DFT results

formula; space group; method; theoretical E_gap [eV]
Ba2GaSi3; Pmm2; HSE06; 0.00